Simulation summary

Task: estimate the HSE06 result for triclinic Cd4 S3 Se2 Zn1 in P1, triclinic.
Answer: mean separation ⟨d⟩ between selenium and its 4 closest neighbors 2.626 Å

Task: estimate the r2SCAN+D3(BJ)-ATM result for O_C in monoclinic TiTa2C2 (titanium tantalum carbide) in C2/c, monoclinic (1 of 12 replaced).
Answer: energy of substitution -2.40 eV